As measured, La3AgSnS7 (P63) has a density of 5.158 g/cm³ (hexagonal, X-ray density). Within HSE06, La3AgSnS7 (space group P63) is found to have a calculated smallest direct gap of 3.13 eV, a calculated E$_{gap}$ with SO coupling of 2.93 eV, a ρ of 5.04 g/cm^3 and a formation energy with respect to competing phases of -23 meV per atom.